We ran rVV10 on a neutral W-on-Te antisite (W_Te) in ordered W0.25Mo0.75Se1.5Te0.5 (Imm2, #44) (24-atom supercell) and found that its calculated gap between filled and empty levels is 0.000 eV. When Hf4NbC5 (I4/m, #87) is calculated with DFT (PBEsol), the bulk modulus is 264 GPa. When a neutral Se vacancy (V_Se) in YScSe2 (P-3m1, #164) (36-atom host supercell, chemical potentials taken from the elemental phases) is calculated with DFT (r2SCAN), the defect formation energy is 4.85 eV. When the (1 1 0) surface of TiFe2Si (Fm-3m, #225) (slab thickness = 4.0 Å) is calculated with r2SCAN+SOC (remark: doubtful), the largest spin moment on one atom is 1.921 μB and the largest orbital moment on one atom, in size is 0.046 μB.